{"formula": "In2SnP2", "sg": "R3m", "xc": "r²SCAN", "enthalpy of formation [eV atom⁻¹]": -0.2}
{"formula": "triclinic B₂₃Bi₈GaS₄₈", "sg": "P1", "xc": "r²SCAN+rVV10", "enthalpy of formation [eV atom⁻¹]": -0.5}
{"formula": "CaThNb2O8", "sg": "C2", "xc": "r²SCAN", "enthalpy of formation [eV atom⁻¹]": -3.4}
{"formula": "orthorhombic CuH₃Pd₂", "sg": "Immm", "xc": "r²SCAN", "enthalpy of formation [eV atom⁻¹]": 0.0}
{"formula": "NaNbMoO6", "sg": "R3", "xc": "r²SCANh", "enthalpy of formation [eV atom⁻¹]": -2.4}
{"formula": "hexagonal BaGa₂Rh₃", "sg": "P6/mmm", "xc": "r²SCAN", "enthalpy of formation [eV atom⁻¹]": -0.7}
{"formula": "orthorhombic BeF₄Li₂", "sg": "Ama2", "experiment": "BeF4Li2 (R-3): formation enthalpy = -3.367 eV/atom (298 K)", "xc": "r²SCAN+rVV10", "enthalpy of formation [eV atom⁻¹]": -3.3}
{"formula": "orthorhombic MnMoRh₂", "sg": "Pmma", "xc": "r²SCAN", "enthalpy of formation [eV atom⁻¹]": -0.3}
{"formula": "triclinic BiO₄Ta", "sg": "P1̄", "xc": "HSE06", "enthalpy of formation [eV atom⁻¹]": -2.2}
{"formula": "tetragonal BiK", "sg": "P4/mmm", "xc": "vdW-DF-cx", "enthalpy of formation [eV atom⁻¹]": -0.4}
{"formula": "tetragonal Al₄Pt₃", "sg": "P4/mmm", "xc": "r²SCAN", "enthalpy of formation [eV atom⁻¹]": -0.9}
{"formula": "tetragonal Te₂Y", "sg": "P4/nmm", "xc": "r²SCAN+rVV10", "enthalpy of formation [eV atom⁻¹]": -1.4}
{"formula": "hexagonal TeY", "sg": "P6₃/mmc", "xc": "r²SCAN", "enthalpy of formation [eV atom⁻¹]": -1.6}
{"formula": "tetragonal Be₂CaSi₂", "sg": "I4/mmm", "xc": "r²SCAN", "enthalpy of formation [eV atom⁻¹]": -0.3}
{"formula": "hexagonal HgLaPd", "sg": "P6̄2m", "xc": "r²SCAN", "enthalpy of formation [eV atom⁻¹]": -0.8}
{"formula": "Lu2H2OI2", "sg": "P3m1", "xc": "r²SCAN+D3", "enthalpy of formation [eV atom⁻¹]": -1.8}
{"formula": "tetragonal As₂Au₂Ba", "sg": "I4/mmm", "xc": "r²SCAN", "enthalpy of formation [eV atom⁻¹]": -0.6}
{"formula": "orthorhombic BrClCsH", "sg": "Pmmn", "xc": "r²SCAN+rVV10", "enthalpy of formation [eV atom⁻¹]": -1.3}
{"formula": "tetragonal Al₃Li", "sg": "P4/mmm", "xc": "r²SCAN", "enthalpy of formation [eV atom⁻¹]": -0.1}
{"formula": "Na2TeO3", "sg": "P21/c", "experiment": "formation enthalpy = -1003 kJ/mol", "xc": "r²SCAN", "enthalpy of formation [eV atom⁻¹]": -1.6}
{"formula": "Sn2Ta2O7", "sg": "I41md", "xc": "r²SCAN", "enthalpy of formation [eV atom⁻¹]": -2.4}
{"formula": "orthorhombic BeLiN", "sg": "Pbcm", "xc": "rev-vdW-DF2", "enthalpy of formation [eV atom⁻¹]": -1.0}
{"formula": "MoO3·H2O", "sg": "P-1", "experiment": "formation enthalpy = -1046 kJ/mol for H2MoO4 (white form)", "xc": "r²SCAN+rVV10", "enthalpy of formation [eV atom⁻¹]": -1.6}
{"formula": "Y3MgN", "sg": "Pm-3m", "xc": "PBEsol", "enthalpy of formation [eV atom⁻¹]": -0.8}